NO adsorbed on α-cristobalite SiO2(101) with 2.4 × 10¹⁴ OSiMe3 and 2.4 × 10¹⁴ OH per cm², not dissociated, surface concentration 0.61E14 cm-2 | ωB97M-V//r2SCAN+rVV10 (remark: not checked against measurements; one of several forms of this termination; at best metastable, as a reacted form is lower in r2SCAN+rVV10) | adsorption energy (negative if bound) -0.25 eV
SiI2 on Si-terminated NbSi2(10-12) | optB88-vdW//rev-vdW-DF2 (remark: the same calculation in rev-vdW-DF2 missed its lab check on binding energies; the surface itself rearranges; some starts fell apart, so it may be short-lived) | harmonic free energy of adsorption at 10 Pa (200 °C) -0.93 eV | harmonic free energy of adsorption at 10 Pa (300 °C) -0.66 eV | harmonic free energy of adsorption at 10 Pa (400 °C) -0.40 eV
polar orthorhombic (Pca21) HfO2 with Y on 6.25% of the cation sites and compensating vacancies on 1.56% of the O sites, (111) layer biaxially strained by 0%, one Hf30Y2O63 quasirandom cell, no configurational averaging | r2SCAN+rVV10 | effective coordination number of Y 6.4 | mean bond length of Y 2.255 Å | effective coordination number of Hf 6.7 | mean bond length of Hf 2.130 Å | effective coordination number of O 3.4 | mean bond length of O 2.133 Å
Si0.5Ge0.5(100)-(2×1), with one F on each dimer atom, etch step (*Ge)SiF3 + F(g) → *Ge• + SiF4(g) (F• breaking the last Si-Ge back bond, from the Si side; once the site has reacted with 2 F2), at a site where one Si atom starts bonded to F at 1.56, F at 1.59, F at 1.59, Ge at 2.36 Å, 1.22 nm² cell | rev-vdW-DF2//r2SCAN+rVV10 (remark: not checked against measurements; its electronic state is in doubt; one random arrangement of the alloy) | reaction energy (from the separated reactants to the adsorbed products, before desorption) -5.02 eV | desorption energy of the gaseous product 0.41 eV
interstitial O at the coincidence interface of RhAl(110) with O-terminated α-quartz SiO2(0001), one impurity atom per 1.25 nm², near-coincidence match of 10:6 surface cells, in-plane rotation 0°, misfit accommodated by straining SiO2 0.9% and -1.1% | r²SCAN (remark: this method missed its lab check; an idealized interface, with no sites tried inside the SiO2; the partner has distorted; the conductor would break within itself first; the fracture surfaces are metastable; the bare oxygen-rich face may have a lower form) | Rice-Wang change in the work of separation per solute atom (negative if embrittling) (solute on the RhAl fracture surface) -0.81 eV | change in the work of separation per area (solute on the RhAl fracture surface) -0.10 J/m²
ZrCp(NMe2)3 adsorbed on bare Rh(111), not dissociated, surface concentration 1.01E14 cm-2 | r2SCAN+rVV10 | deformation energy of the surface 0.77 eV | deformation energy of the adsorbate 1.54 eV | interaction energy of the deformed adsorbate and surface -6.04 eV | nonlocal dispersion term of the adsorption energy -1.55 eV
the reaction WO(C2H5)Cl3* → WO(C2H4)Cl3* + H* on W(110) | rev-vdW-DF2 | C-H distance in the transition state (breaking bond) 1.57 Å | magnitude of the transition state's imaginary frequency (rigid slab) 1003 cm-1 | net Bader charge on the adsorbate in the transition state -2.22 e | zero-point correction to the forward barrier -0.09 eV
interstitial Ir atom in amorphous hydrogenated silicon carbonitride, a-SiCN:H, containing 39 at.% H, ensemble mean over amorphous models, lowest-energy site in each | r²SCAN (remark: not checked against measurements; the glass is a bond-switching model) | transition level above valence band (+1/0) 1.58 eV | transition level above valence band (0/-1) 2.04 eV
amorphous-phase Ga2O3, O atom (bonded to 3 Ga; 3.06 Å from the defect) at an O vacancy (charge +2; the missing O was bonded to 3 Ga; nearest metals Ga at 1.9 Å, Ga at 2.0 Å, Ga at 2.1 Å, Ga at 2.7 Å and Ga at 2.9 Å) | r²SCAN (remark: not checked against measurements; a learned potential made the glass; without the cell's charged background, about 0.2 eV higher per unit of positive charge; with the core hole its sign may differ) | initial-state O 1s binding-energy shift (relative to its element's mean in the defect-free film) -0.36 eV | initial-state O 1s binding-energy shift (relative to the same atom without the defect) -0.41 eV
the reaction N2H4* → 2 NH2* on Ir(211) | rev-vdW-DF2 (remark: this method missed its lab check) | activation barrier from the adsorbed reactant 0.19 eV | energy of the transition state relative to the gas-phase reactant -1.89 eV
monoclinic HfO2 (P21/c), N on O's site next to Si on Hf's site, charge +2, spin 1/2, on the O site with 3 Hf at a mean 2.08 Å, about C1 symmetry, nucleus: O with 1 Si at 1.71 Å and 2 Hf at 2.15 to 2.19 Å, 2.38 Å from the atom with the most spin | HSE | principal ¹⁷O hyperfine value (smallest in size) -16.8 MHz | principal ¹⁷O hyperfine value (middle in size) -17.2 MHz | principal ¹⁷O hyperfine value (largest in size) -37.6 MHz | core-polarization part of the isotropic ¹⁷O hyperfine coupling 5.09 MHz
diamond cubic silicon (Fd-3m), Cd interstitial, charge +1, spin 1/2, about Td symmetry, nucleus: Si with 4 Si at 2.34 to 2.47 Å and 1 Cd at 2.54 Å, 2.54 Å from the atom with the most spin, mean of 4 alike | HSE (remark: this charge is never the stable one; probably depends on the cell's size) | net spin on the atom (in its Voronoi cell) 0.024 electrons | net s spin on the atom (in its PAW sphere) 0.006 electrons | net p spin on the atom (in its PAW sphere) -0.002 electrons | net d spin on the atom (in its PAW sphere) 0.006 electrons
non-crystalline Ga-Zn oxide of metal composition Ga:Zn = 1:1, H atom (neighbours Zn at 1.72 Å (which has 4 O), Zn at 1.76 Å (4 O); nearest O at 2.52 and 2.59 Å) at interstitial H (charge -1; as H on metal; nearest metals Zn at 1.7 Å, Zn at 1.8 Å, Ga at 2.5 Å, Zn at 3.1 Å and Ga at 3.3 Å) | HSE06 on r2SCAN geometries (remark: such values missed their lab check, which had only other elements; a learned potential made the glass; usually not the lowest form at this charge; the sign means little, as η is near 1) | quadrupole coupling C_Q of ²H 0.042 MHz | field-gradient asymmetry η 0.92
a-InGaZnO4 (low density, 5.24 g/cc), Zn atom (bonded to 4 O; 3.53 Å from the defect) at an O vacancy holding two H (charge 0; as two H on metals; the missing O was bonded to 2 In and 2 Zn; nearest metals In at 1.9 Å, In at 2.2 Å, Zn at 2.3 Å, Zn at 2.3 Å and Ga at 3.4 Å) | r²SCAN (remark: not checked against measurements; a learned potential made the glass; with the core hole its sign may differ) | initial-state Zn 1s binding-energy shift (relative to its element's mean in the defect-free film) 0.55 eV | initial-state Zn 1s binding-energy shift (relative to the same atom without the defect) 0.12 eV
monoclinic HfO2(001) on amorphous SiO2, O atom (bonded to 2 Hf at 2.03 to 2.07 Å and 1 La at 2.27 Å; bonded to the added La; 2.0 Å into the monoclinic HfO2 from the interface) at an O vacancy with 2 La in place of 2 Hf beside it (charge -2; 1.0 Å into the monoclinic HfO2 from the interface) in a stack | HSE06 ΔSCF (remark: atoms' shifts narrowly missed their lab check; one small model of the interface; includes a wider rearrangement of the stack) | core-level O 1s binding-energy shift (relative to the mean line inside the monoclinic HfO2 without the defect) -1.04 eV
C2H4(ads) → CH2CH(ads) + H(ads) on the Co(0001) surface | rev-vdW-DF2 | C-H distance in the transition state (breaking bond) 1.67 Å | magnitude of the transition state's imaginary frequency (rigid slab) 823 cm-1 | net Bader charge on the adsorbate in the transition state -0.53 e | zero-point correction to the forward barrier -0.15 eV
V_O with NH added, near the amorphous HfO2/amorphous In2O3 interface, at a depth of 6.5 Å in amorphous In2O3 from interface 1 | r²SCAN (remark: one site in one model; a lower structure may be missing; not checked against measurements) | binding energy (positive if bound) relative to a free NH radical (Fermi level at the CBM of amorphous In2O3) 3.75 eV
isolated Cu⁰–Pb⁰ atom pair, head-on impact, CM-frame energies, lowest electronic state obtained | scalar-relativistic CCSD(T) (remark: not checked against measurements; lacks spin-orbit coupling, which matters here) | distance of closest approach (at 1 eV) 1.918 Å | distance of closest approach (at 3 eV) 1.817 Å | distance of closest approach (at 10 eV) 1.631 Å | distance of closest approach (at 30 eV) 1.407 Å | distance of closest approach (at 100 eV) 1.149 Å | distance of closest approach (at 300 eV) 0.911 Å
perovskite-phase SrTiO3, single-domain (110) thin film, -0.5% in-plane biaxial strain, P1 structure, pseudocubic notation with a ≤ b, 0 K, strain held fixed | GGA-PBEsol (remark: the same calculation in r2SCAN+rVV10 missed its lab check; a very soft mode makes the permittivity uncertain normal to the film; functionals disagree on whether it's polar; the cell is polar, so this may be a frozen ferroelectric's response; its symmetry isn't settled; omits the quantum motion that keeps real SrTiO3 non-polar) | lowest principal static permittivity 270 | middle principal static permittivity 820 | highest principal static permittivity 1080
zinc-blende gallium arsenide (F-43m), arsenic–gallium divacancy, charge +1, spin 1/2, about Cs symmetry, nucleus: As with 4 Ga at 2.45 to 2.47 Å, 4.06 Å from the atom with the most spin | DD-PBE0 on HSE06 geometries (remark: sensitive to the k-mesh; the isotropic part lacks core polarization) | isotropic ⁷⁵As hyperfine coupling a 10.8 MHz | axial ⁷⁵As hyperfine coupling b (A∥ = a + 2b) 16.7 MHz
RhAl(110) surface reaction H2O(ad) + O(ad) → 2 OH(ad) (Al/Rh termination) | harmonic transition-state theory on optB88-vdW//rev-vdW-DF2 (remark: the same calculation in rev-vdW-DF2 missed its lab check on barriers) | log10 of the forward rate constant in s⁻¹ (200 °C, per site at unit coverages) 9.5 | log10 of the forward rate constant in s⁻¹ (300 °C, per site at unit coverages) 9.8 | log10 of the forward rate constant in s⁻¹ (400 °C, per site at unit coverages) 10.1 | log10 of the backward rate constant in s⁻¹ (300 °C, per site at unit coverages) 8.2
gaseous GaCl3(thf), name: trichloro(tetrahydrofuran)gallium | PBE0-D3(BJ)//ωB97X-D3(BJ) (remark: not checked against measurements) | vertical ionization energy 10.39 eV | adiabatic ionization energy 9.80 eV | adiabatic electron affinity (the anion is in loosely held pieces) 1.12 eV | anion vertical detachment energy (the anion is in loosely held pieces) 3.46 eV
PH3 adsorbed on the NiSi (010) facet terminated by nickel and silicon (b axis shortest, c axis longest) | rev-vdW-DF2 (remark: this method missed its lab check on binding energies) | harmonic free energy of adsorption at 10 Pa (200 °C) 0.15 eV | harmonic free energy of adsorption at 10 Pa (300 °C) 0.38 eV | harmonic free energy of adsorption at 10 Pa (400 °C) 0.60 eV
In-Ga-Zn oxide (amorphous, 10:1:1 metal atomic ratio), Zn atom (bonded to 4 O; 3.38 Å from the defect) at interstitial H (charge -1; as H on metal; nearest metals In at 1.7 Å, In at 2.2 Å, Zn at 2.3 Å, Zn at 3.4 Å and In at 3.5 Å) | r²SCAN (remark: not checked against measurements; a learned potential made the glass; usually not the lowest form at this charge; includes a lasting rearrangement of the glass; without the cell's charged background, about 0.2 eV higher per unit of positive charge; with the core hole its sign may differ) | initial-state Zn 1s binding-energy shift (relative to its element's mean in the defect-free film) 0.26 eV | initial-state Zn 1s binding-energy shift (relative to the same atom without the defect) -0.02 eV
HCl_ad → Cl_ad + H_ad on MoSi2(112) (tetragonal, Si termination, preadsorbed F at 9.7 nm⁻²), slab area 1.24 × 10⁻¹⁴ cm² per cell | optB88-vdW//rev-vdW-DF2 (remark: the same calculation in rev-vdW-DF2 missed its lab check on clean surfaces' barriers; the surface itself rearranges; may include a further rebuilding of the surface) | activation barrier from the adsorbed reactant 0.64 eV | energy of the transition state less that on the clean surface, both relative to the gas 0.33 eV
pristine (100) facet of Cu, ordered monolayer of the sulfonic acid C12H26O3S (R-SO3H → RSO3* + ½ H2, R = dodecyl) | optB88-vdW on rev-vdW-DF2 geometries (remark: not checked against measurements; a small difference, which magnifies errors) | reaction energy per added molecule (on going from 3.94 to 4.51 per nm², negative if favourable) -3.4 eV | reaction energy per added molecule (on going from 4.51 to 5.26 per nm², negative if favourable) -1.1 eV
In-Ga-Zn oxide (amorphous, 1:3:2 metal atomic ratio), O vacancy holding one H (charge 0; as H on metal; the missing O was bonded to 1 In and 3 Ga; nearest metals Ga at 1.7 Å, In at 2.2 Å, Ga at 2.3 Å, Ga at 2.4 Å and Ga at 3.0 Å) | HSE06 on r2SCAN geometries (remark: not checked against measurements; a learned potential made the glass; this form is never the stable one in HSE06) | standard deviation of the whole ESR pattern from In, Ga and H hyperfine splittings 184.6 mT | standard deviation of the whole ESR pattern from In, Ga and H hyperfine splittings (without the nucleus that adds most) 62.7 mT | participation ratio of the spin (as a share of a cell of about 170 atoms) 0.043
monoclinic zirconia, W-on-Zr substitution, lowest-energy configuration for each charge state | HSE (remark: the supercell may bias an open shell's anisotropy; not checked against measurements) | change in formation energy at a hydrostatic volume change of -1.5% (charge 0) -60 meV | change in formation energy at a hydrostatic volume change of +1.5% (charge 0) 67 meV | change in formation energy at -2% biaxial strain in the (001) plane (charge 0) -106 meV | change in formation energy at +2% biaxial strain in the (001) plane (charge 0) 80 meV | change in formation energy at -1% strain under uniaxial stress along [100] (charge 0) -9 meV | change in formation energy at +1% strain under uniaxial stress along [100] (charge 0) 11 meV
β-Si3N4(0001) with 6.0 NH2 and 6.0 NH per nm², etch step (*N)ZrF3 + HF(g) → *NH + ZrF4(g) (HF breaking the last Zr-N back bond; once the site has reacted with 2 HF; Zr in place of the reacting Si atom; the site also has a dative bond to *NH2), 1.50 nm² cell | transition-state theory on rev-vdW-DF2//r2SCAN+rVV10 (remark: r2SCAN+rVV10 missed its lab check on barriers; a lower adsorbed state, with the proton already passed, may exist; the products lie above the transition state) | log10 of the rate constant of crossing the barrier in s⁻¹ (from the adsorbed state, 25 °C) -3.9 | log10 of the rate constant of crossing the barrier in s⁻¹ (from the adsorbed state, 250 °C) 3.1 | log10 of the rate constant of crossing the barrier in s⁻¹ (from the adsorbed state, 600 °C) 6.9
gaseous Ir(OAc)2⁺, triplet, cation of: bis(acetato)iridium | ωB97X-D3(BJ) | zero-point energy 2.817 eV
Ir-substituted Mo(110) (one host atom replaced in the top layer) | r2SCAN+rVV10 on rescaled rev-vdW-DF2 geometries (remark: the same calculation in rev-vdW-DF2 missed its lab check on pure metals) | substitution energy (Ir taken from solid Ir, Mo returned to solid Mo) -0.59 eV | segregation energy (from the like site 4.4 Å deep, negative if this site is favored) -0.89 eV
the gas-phase reaction HfCpCl3 + SiH(OSiH3)3 → HfHCpCl2 + SiCl(OSiH3)3, second reactant: a molecular model of a hydride; surface modeled: silica | transition-state theory with Eckart tunneling on r2SCAN-D4//ωB97X-D3(BJ) (remark: not checked against measurements; another of the model's groups binds in the highest saddle, which may lie too low) | log10 of the rate constant in cm³ molecule⁻¹ s⁻¹ (100 °C, high-pressure limit) -28.5 | log10 of the rate constant in cm³ molecule⁻¹ s⁻¹ (200 °C, high-pressure limit) -26.3 | log10 of the rate constant in cm³ molecule⁻¹ s⁻¹ (300 °C, high-pressure limit) -24.7 | log10 of the rate constant in cm³ molecule⁻¹ s⁻¹ (400 °C, high-pressure limit) -23.6